Formula & Space group & Theory & Result \\
\hline
Sr$_{7}$Mg$_{5}$Si$_{8}$O$_{28}$ & Cm & MS2 & theoretical density 3.60 g cm⁻³ \\
PdWO$_{4}$ & C2/c & r2SCAN+U & calculated direct band gap 2.05 eV \\
Mn$_{4}$Al$_{5}$Bi & P4/nmm & r²SCAN & site magnetic moment (max.) 3.18 μ_B; volume magnetization μ$_{0M}$ 0.00 T; magnitude of the spin polarisation of the Fermi-level density of states 0.00 %; ferromagnetic stabilization energy relative to the lowest competing magnetic order -34.8 meV per magnetic atom \\
delafossite AgScO$_{2}$ & - & r²SCAN & total magnetic moment per atom 0.0 μB per atom \\
Mg$_{4}$ON$_{2}$ & R3m & r2SCAN+rVV10 & shear modulus of elasticity 70 GPa; Young's modulus (Y) 175 GPa \\
MgAu2HfO4 & C2/c & r²SCAN & calculated VBM–CBM gap 1.9 eV \\
MgPdO$_{3}$ & R$\bar{3}$ & HSE & calculated VBM–CBM gap 3.4 eV \\
Ca6C9H9Br10Cl2 & P-3 & HSE & calculated band gap including spin-orbit coupling 3.20 eV \\